Computed values

C9H5N (space group P-1), at 2 GPa by r²SCAN+D3(BJ) (remark: doubtful) -> mean electron mass 2.73 electron masses
GaAgS$_{2}$ (space group R-3m, no. 166), sheared by +0.75% between the [11-20] and [1-100] axes by r²SCAN+rVV10 (remark: doubtful) -> mean electron mass 0.32 electron masses
ZrPtS4 (space group P2/m), -1% biaxial strain in the (100) plane by r²SCAN+D3(BJ) -> mean electron mass 0.44 electron masses
Cu2ZnCdGa2S6 (space group P1) by DFT (LDA) -> mean electron mass 0.12 electron masses
Sr2CdZnO2S2 (space group P3m1) by r²SCAN+rVV10 -> mean electron mass 0.27 electron masses
chalcopyrite AlCuS$_{2}$, sheared by +4.5% between the [100] and [001] axes by hybrid DFT (HSE06) -> mean electron mass 0.24 electron masses [expt.: unstrained AlCuS2 (I-42d): electron mass = 0.12 m_e (single crystal, exciton reflectivity analysis)]
InAlS2Se (space group Cmc21), +3% biaxial strain in the (010) plane, other dimensions held by r²SCAN+D3(BJ) -> mean electron mass 0.27 electron masses
Si$_{6}$H$_{16}$O$_{4}$P$_{2}$ (space group P-1, no. 2) by vdW-DF3-opt1 -> mean electron mass 0.68 electron masses
InBi$_{3}$S$_{6}$ (space group R3m, no. 160) by rev-vdW-DF2 -> mean electron mass 0.21 electron masses
CrRbTeO$_{6}$ (space group P312, no. 149) by DFT (PBEsol) (remark: doubtful) -> mean electron mass 4.52 electron masses
MnCs$_{2}$F$_{2}$Cl$_{4}$ (space group I4/mmm, no. 139) by DFT (r2SCAN) -> mean electron mass 1.23 electron masses
ordered Mg$_{0.5}$Cd$_{0.5}$S (space group P3m1, no. 156), constrained to the MgZnS$_{2}$ lattice by HSEsol -> mean electron mass 0.23 electron masses
C$_{2}$H$_{3}$AgClN (space group P2$_{1}$/m, no. 11), external pressure of 0.5 GPa by HSE06+D3 -> mean electron mass 1.78 electron masses
AlScO$_{3}$ (space group R-3, no. 148) by DFT (PBEsol) -> mean electron mass 3.70 electron masses
Ag$_{3}$SO$_{4}$F (space group P-43m, no. 215), (001)-plane biaxial strain: -3.6%, cell clamped out of plane by HLE17 -> mean electron mass 0.50 electron masses
NiRbO$_{6}$I (space group P312, no. 149) by DFT (r2SCAN) (remark: doubtful: two programs disagree under PBEsol) -> mean electron mass 3.22 electron masses
K3AsP2 (space group C2/c), +1.6% uniaxial strain along [100] by DFT (PBEsol) (remark: doubtful) -> mean electron mass 1.20 electron masses
TiAl$_{2}$SrO$_{6}$ (space group R32, no. 155), constrained to the SrAl$_{2}$ZrO$_{6}$ lattice by DFT (r2SCAN) -> mean electron mass 1.41 electron masses
α-PbCsI$_{3}$ (space group Pm-3m, no. 221) by DFT (r2SCAN) -> mean electron mass 0.18 electron masses
Kr (space group P6$_{3}$/mmc, no. 194), uniaxially strained by -1% along [1-100] by DFT (LDA) -> mean electron mass 0.39 electron masses [expt.: unstrained Kr (solid, Fm-3m): electron mass = 0.5 m_e (from Wannier series of methyl iodide impurity, impurity absorption spectra)]
Cu$_{2}$YLaO$_{4}$ (space group P-3m1, no. 164) by DFT (LDA) -> mean electron mass 0.83 electron masses
AlNaS$_{2}$ (space group P-3m1, no. 164) by DFT (LDA) -> mean electron mass 0.45 electron masses
fcc Ar (space group Fm-3m) by DFT (LDA) -> mean electron mass 0.50 electron masses [expt.: electron mass = 0.45 m_e (solid, from Wannier series of CH3I impurity, impurity exciton spectra)]
C$_{10}$H$_{8}$N$_{2}$S$_{2}$ (space group P2$_{1}$/c, no. 14) by HISS -> mean electron mass 1.63 electron masses